Calculated properties

Calculations on NaLuZn2F8 (sodium lutetium zinc fluoride) (space group #97) with r²SCAN yield an electron effective mass m* of 0.56 m0.
Calculations on (NH4)3Al2(PO4)3 (space group #15) with r²SCAN yield an electron effective mass m* of 0.51 m0.
Calculations on Rb2Nb6VCl18 (space group R-3) with r²SCAN+U yield an electron effective mass m* of 21.00 m0.
With r²SCAN, we obtain for Y2CrO6 (yttrium chromium oxide) (space group #15) an electron effective mass m* of 6.40 m0.